hydroxylated (101) face of α-cristobalite SiO₂ with 4.9 OH nm⁻² present as single silanols, band of the O-H stretch of weakly hydrogen-bonded OH bonded to Si (the higher in wavenumber of 2 such; one mode per cell) at the reacting site before the step O-Hf(C5H5)2Cl* + H2O → O-Hf(C5H5)2(OH)* + HCl (earlier: HfCp2Cl2 binds at O-H and loses Cl as HCl), simulation cell of 1.6 nm²
functional: r2SCAN+rVV10
average bond length for the stretching mode: 0.966 Å
interatomic force constant along the bond axis, from the Cartesian Hessian: 48.1 eV/Å²
hydrogen-to-oxygen distance in the hydrogen bond: 2.38 Å

oxidation of SiH₃-H at the Si-H bond by aqueous H₂O₂ in the presence of NH₃, microsolvated by 3 additional waters, 1 M etchant with its components preassociated, oxidation via a stepwise route
functional: ωB97M-V/SMD//B3LYP-D4
remark: this method missed its lab check; the change with temperature is unreliable
Gibbs free energy barrier at 80 °C (largest rise from the reactants or any preceding minimum): 120.3 kJ mol⁻¹
lg(k/s⁻¹) per bond from Eyring theory at 80 °C and c(preassociated etchant) = 1 mol/L: -4.9

In-Ga-O in the amorphous phase (In:Ga at. ratio 1:5), In atom (bonded to 5 O; 3.45 Å from the defect) at an O vacancy (charge 0; the missing O was bonded to 3 Ga; nearest metals Ga at 1.5 Å, Ga at 1.6 Å, Ga at 2.3 Å, In at 3.5 Å and Ga at 3.7 Å)
functional: LAK on r2SCAN geometries
remark: such values missed their lab check, which had only other elements; a learned potential made the glass
C_Q(¹¹⁵In): 231 MHz

cubic yttrium(III) oxide [Ia-3], copper substitutional on yttrium (Cu(Y)), charge -1, spin 1/2, on the Y site with 6 O at a mean 2.28 Å, about C1 symmetry, nucleus: Cu with 4 O at 1.96 to 2.13 Å, part of the defect and with the most spin
functional: r2SCAN on HSE06 geometries
∫(ρ↑ − ρ↓) dV over the atom's Voronoi cell: 0.650 electrons

F-covered bixbyite In₂O₃(111) with 3.4 F atoms per nm², reaction In(OiPr)2* + F* → In vacancy + InF(OiPr)2(g) at a top In atom (originally bonded to 3 O and 3 F), cell area 1.78 nm²
functional: RPBE//r2SCAN+rVV10
remark: not checked against measurements
desorption energy (E_des) of the etch product: 3.34 eV

In-Zn-O in the amorphous phase (In:Zn at. ratio 5:1), In atom (bonded to 6 O at 2.05 to 2.34 Å), quenched sample no. 5, free of defects
functional: r2SCAN with semicore states
remark: such values missed their lab check, which had only other elements; a learned potential made the glass
C_Q(¹¹⁵In): 279 MHz

bare Ir(111), C atom (bonded to 2 H, N and C) of intact adsorbed HNEtMe, coverage 0.98 per nm²
functional: r2SCAN ΔSCF on r2SCAN+rVV10 geometries
remark: not checked against measurements
core-level C 1s binding-energy shift (relative to C bonded to 2 H, N and C in gaseous HNEtMe, after adding the adsorbate-free surface's work function): -0.26 eV
initial-state part of the C 1s shift (relative to C bonded to 2 H, N and C in gaseous HNEtMe, after adding the adsorbate-free surface's work function): 2.09 eV
final-state (screening) part of the C 1s shift (relative to C bonded to 2 H, N and C in gaseous HNEtMe, after adding the adsorbate-free surface's work function): -2.35 eV

orthorhombic lead zirconium oxide, silicon substitutional on lead (Si(Pb)), at the 4g position with 4 O nearest neighbors at 2.50 Å on average
functional: hybrid DFT (HSE06)
remark: a charge may not be stable; a lower state may be missing; the carriers may be the host's own; the host's gap is unsure
E(2-/0) - E_VBM: 3.79 eV
E_CBM - E(2-/0): 0.13 eV

clean TiN(100) surface, surface Ti atom (bonded to 5 N, and to Al of the adsorbate; 0.1 Å below the adsorbate-free surface's top heavy atom) beside the adsorbed product of the step AlMe2Cl → AlMeCl* + Me*, at a coverage of 0.86/nm²
functional: RPBE ΔSCF on r2SCAN+rVV10 geometries
remark: its lab check passed, but had no case like this; the program warned about the relaxation's electronic state; the product may have lower forms
ΔEB(Ti 2p3/2) relative to the substrate line: -0.14 eV

(001)-oriented SrTiO₃/LaScO₃ perovskite superlattice, alternating 1 and 1 cation planes, zero stress
functional: DFT (PBEsol)
remark: not checked against measurements
energy of formation from the perovskites, 0.5 SrTiO₃ + 0.5 LaScO₃: 80.9 meV per formula unit

2H-WSe2 [P63/mmc], Nb on W's site next to a vacancy of Se, 2H polytype, at the measured lattice, charge -1, atom: W with 5 Se at 2.50 to 2.54 Å and 1 Nb at 3.11 Å, 2.5 Å from the defect
functional: r2SCAN ΔSCF
remark: such values missed their lab check, which had only other elements
change in tungsten 4f binding energy from its perfect-crystal value: -0.53 eV
initial-state contribution to the W 4f core-level shift relative to the perfect crystal: -0.47 eV
final-state term of the W 4f CLS (referenced to the defect-free bulk): -0.06 eV

beta-gallia, defect pair of a titanium substitutional on gallium and a germanium substitutional on gallium (Ti(Ga)–Ge(Ga)), charge +1, spin 1/2, on the Ga site with 4 O at a mean 1.84 Å and the Ga site with 6 O at a mean 2.00 Å, about C1 symmetry, nucleus: Ga with 6 O at 1.93 to 2.04 Å, 3.11 Å from the atom with the most spin
functional: hybrid DFT (HSE06)
remark: rough, as it's sensitive to the k-mesh; the isotropic part lacks core polarization
A_iso(⁶⁹Ga): 77.7 MHz
⁶⁹Ga anisotropic hyperfine parameter b (A∥ = a + 2b): 0.95 MHz

sphalerite-type cadmium telluride, tantalum substitutional on cadmium (Ta(Cd)), spin-polarized, total moment 1 μB at charge state +2 and 2 μB at charge state +1
functional: HISS
remark: this method missed its lab check
E(+/2+) - E_VBM: 0.47 eV
E_CBM - E(+/2+): 1.38 eV

wet-etch step in which aqueous HF and H₃O⁺ together break the Ge-O bond of the SiGe oxide model GeF₃-OSiH₃, associative route in 1 M pre-associated etchant with 3 extra explicit solvent waters
functional: ωB97M-V/SMD//B3LYP-D4
remark: this method missed its lab check; the change with temperature is unreliable; the vibrations don't confirm a saddle
Gibbs free energy barrier at 80 °C (largest rise from the reactants or any preceding minimum): 40.7 kJ mol⁻¹
lg(k/s⁻¹) per bond from Eyring theory at 80 °C and c(preassociated etchant) = 1 mol/L: 6.8

In-Zn-O in the amorphous phase (In:Zn at. ratio 1:3), Zn atom (bonded to 5 O; 3.37 Å from the defect) at an O vacancy holding one H (charge -1; as H on metal; the missing O was bonded to 3 In and 1 Zn; nearest metals In at 1.6 Å, In at 2.0 Å, Zn at 2.3 Å, In at 2.7 Å and In at 3.6 Å)
functional: HSE06 on r2SCAN geometries
remark: such values missed their lab check; a learned potential made the glass; it may ionize in a larger cell; metals trap two of the electrons, and in HSE06 such forms are almost never as stable as charge +1
⁶⁷Zn quadrupole coupling constant (C_Q): 22.2 MHz

InGaZnO₄ (amorphous), Zn atom (bonded to 4 O; 3.50 Å from the defect) at interstitial H (charge -1; as H on metal; nearest metals Ga at 1.7 Å, Zn at 1.7 Å, Zn at 2.7 Å, Ga at 3.3 Å and Ga at 3.3 Å)
functional: HSE06 on r2SCAN geometries
remark: such values missed their lab check; a learned potential made the glass; usually not the lowest form at this charge; includes a lasting rearrangement of the glass
⁶⁷Zn quadrupole coupling constant (C_Q): 31.8 MHz

layered hexagonal (held flat) ZnO with Ca on 8.33% of the cation sites, clamped to the wurtzite phase's (0001) plane at 0% biaxial strain, one quasi-random Zn44Ca4O48 cell
functional: DFT (PBEsol)
remark: not checked against measurements
energy above the wurtzite film: 217.1 meV per formula unit

hexagonal titanium silicocarbide [P6₃/mmc], vacancy-assisted germanium migration, substitutional on the Si site, paired with V_Si
functional: RPBE on r2SCAN geometries
remark: not checked against measurements; activation energies built on it missed their lab check
migration barrier within the (001) plane: 0.69 eV
peak energy of the highest impurity–vacancy exchange step, measured from the most strongly bound impurity–vacancy pair: 0.69 eV

Tb-substituted Pbca ZrO₂ (antipolar orthorhombic), Tb/(all cations) = 6.25%, compensating O vacancy site fraction = 1.56%, 0 GPa, Zr₃₀Tb₂O₆₃ quasirandom supercell, single configuration
functional: r2SCAN+rVV10
average Bader charge of Tb: 2.19 e
average Bader charge of Zr: 2.69 e
average Bader charge of O: -1.35 e

perovskite BaZrO3 with 1 Bi for Ba and 1 K for Ba in 8 formula units, lowest arrangement found, stress-free, space group Pm, pseudocubic axes a ≤ b ≤ c
functional: DFT (PBEsol)
remark: not checked against measurements; includes local shifts around the defects
average polar displacement of Zr along a: 0.000 Å
avg. Zr polar shift ∥ b: 0.044 Å
average polar displacement of Zr along c: 0.066 Å

amorphous phase of In-Ga-Zn-O with 1:4:1 cation stoichiometry, Ga atom (with a share of the trapped electrons; neighbours O at 1.88, 1.90, 2.05 and 2.14 Å; nearest metal Ga at 2.44 Å; 3.93 Å from the defect) at an O vacancy holding one H (charge -1; as H on metal; the missing O was bonded to 1 In, 2 Ga and 1 Zn; nearest metals Ga at 1.7 Å, Zn at 2.1 Å, In at 2.3 Å, Ga at 2.6 Å and Ga at 3.4 Å)
functional: LAK ΔSCF on r2SCAN geometries
remark: not checked against measurements; a learned potential made the glass; metals trap two of the electrons, and in HSE06 such forms are almost never as stable as charge +1; includes a lasting rearrangement of the glass; without the cell's charged background, about 0.2 eV higher per unit of positive charge
Ga 2p binding energy relative to the average for gallium in the defect-free film: -0.45 eV

hafnon (hafnium orthosilicate), defect pair of antisite silicon on the hafnium sublattice and a boron substitutional on silicon (Si(Hf)–B(Si)), charge -2, Cs symmetry, local vibrational mode: the highest of 3, in a phonon gap
functional: HSE06 at r2SCAN's lattice
remark: its lab check passed, but had no case like this
ω_harm: 828 cm^-1

a Ga dangling bond (backed by three N) near the interface of SiO2 on the polar faces of GaN, 0.7 Å into the GaN from interface 1, the Ga face, (0001), of GaN against SiO2, total charge 0, reaction: Ga• + H2S → Ga-SH + H
functional: LC-ωPBE
remark: one path at one site in one model; the dangling bond's spin starts on another atom; the released atom ends up bonded, not free; not checked against measurements
EIS relative to neutral DB + H₂S(g): 0.27 eV
ΔEFS vs. DB⁰ + H₂S(g): 0.88 eV

TaN [Fm-3m], free-standing 0.74 nm diameter [100] nanowire, 18 atoms per repeat, as Ta9N9, 300 K, current along the wire
functional: RPBE on rescaled r2SCAN geometries
remark: not checked against measurements
ballistic conductance for a Fermi level shift of -0.2 eV: 6.00 G₀
ballistic conductance for a Fermi level shift of -0.1 eV: 6.00 G₀
ballistic conductance for a Fermi level shift of +0.1 eV: 5.97 G₀
ballistic conductance for a Fermi level shift of +0.2 eV: 5.47 G₀

second transition state in the aqueous cleavage of the Al-O bond of [Al(OH)3-OSi(OH)3]⁻ (a cluster model of a silicate of Al) by HF2⁻, 3 further explicit waters, etchant at 1 mol/L, a path on which the metal first binds the new group; at this point: Al-F forms
functional: ωB97M-V/SMD//B3LYP-D4
remark: continuum solvation is poor at so high a charge
Wiberg bond index (WBI) for the incipient Al–F bond: 0.17

diamond cubic silicon, defect pair of interstitial carbon and gold on a lattice site (Cᵢ–Au(Si)), spin-polarized, total moment 2 μB at charge state +1 and 1 μB at charge state 0
functional: hybrid DFT (HSE06)
remark: the same atoms are lower as another defect; the spin is unsure; such energies were too low in their lab check
vertical PL energy, conduction band electron captured by the defect at q = +1: 0.89 eV
optical ionization energy (vertical) for electron detrapping from charge 0: 1.11 eV
vertical hole photoionization energy of the defect in charge state +1: 0.25 eV

hexagonal gallium(III) nitride, defect pair of a boron substitutional on gallium and an aluminum substitutional on gallium (B(Ga)–Al(Ga)), charge +1, Cs symmetry, local vibrational mode: the 8th highest of 10 found about its light atoms, in a phonon gap
functional: DFT (r2SCAN)
remark: its lab check passed, but had no case like this; further local modes may be missing
¹¹B→¹⁰B isotope shift of the harmonic frequency for the defect's B atom: 3.5 cm^-1

orthorhombic ordered Mg₀.₅Zn₀.₅O [Pmc2₁], interstitial nitrogen (Nᵢ), atomically ordered alloy
functional: r2SCAN with HSE06 band edges + a polaron self-interaction correction
remark: a lower state may be missing; an unsure finite-size correction; a charge may not be stable; the host's gap may be too narrow
E(2+/3+) - E_VBM: 0.49 eV
E_CBM - E(2+/3+): 3.38 eV

product complex of the gas-phase protolysis Ti(N(CH3)2)2Cl2 + HCOOH → Ti(N(CH3)2)(HCOO)Cl2 + HN(CH3)2, multiplicity = 1
functional: PBE0-D3(BJ)//ωB97X-D3(BJ)
remark: not checked against measurements
relative enthalpy at 298 K (vs. separated reactants): -111.9 kJ mol⁻¹

Si₃N₄ on polar GaN surfaces, Si atom (bonded to 4 N at 1.69 to 1.81 Å; 1.7 Å from the defect's centre; 3.0 Å into the amorphous Si3N4 from the interface at the N face (000-1) of GaN) at an N vacancy (charge +3; 4.0 Å into the amorphous Si3N4 from the interface at the N face (000-1) of GaN) in a stack
functional: PBEsol ΔSCF on HSE06 geometries
remark: atoms' shifts narrowly missed their lab check; one small model of the interface; the frozen core made Si's shifts 12% too large in test molecules
XPS binding-energy shift of Si 2p from the same atom's defect-free value: 1.94 eV
Si 2p ΔBE, initial-state part (with defect minus without, same atom): 2.00 eV
contribution of final-state screening to the silicon 2p XPS shift compared with the same atom without the defect: -0.06 eV

Ga-Zn-O in the amorphous phase (Ga:Zn at. ratio 2:1), hydroxyl's O at interstitial H (charge +1)
functional: LAK with a full core hole on r2SCAN geometries
remark: such values missed their lab check; a learned potential made the glass; some sites include a lasting rearrangement of the glass
average O K-edge XAS onset for the 8 atoms with 1 Ga and 2 Zn nearest neighbors (σ_abs = 0.25 Mb, 1 eV broadening, calibrated against the measured peak of ZnO): 534.14 eV
centre of gravity of the oxygen K-edge absorption spectrum over 528–548 eV, with 1 eV broadening and calibration to the measured peak of ZnO, averaged across 32 sites: 539.66 eV
O K-edge XANES centroid energy (min. of 32 sites, range 528–548 eV, broadening 1 eV, calibrated to the expt. ZnO peak): 539.16 eV
centroid energy Ec of the O K-edge X-ray absorption spectrum (integration window 528–548 eV, 1 eV broadening, measured ZnO peak as energy calibrant, largest value for 32 sites): 540.17 eV
1-standard-deviation spread in the center of gravity of the O K-edge absorption spectrum over 32 sites: 0.28 eV
site-averaged O K-edge XANES centroid for O coordinated by 2 Ga (12 sites, range 528–548 eV, broadening 1 eV, aligned to the experimental ZnO peak): 539.78 eV

reaction Ni(Me-amd)* → Ni* + Me-amd* on Si-terminated NiSi2(111) precovered with 5.2 CH3 per nm², 1.15 nm² cell, Me-amd: N,N'-dimethylacetamidinate
functional: r2SCAN+rVV10//rev-vdW-DF2
remark: this method puts whole depositions too far uphill
reaction energy E_rxn, non-interacting separate adsorbates: 0.18 eV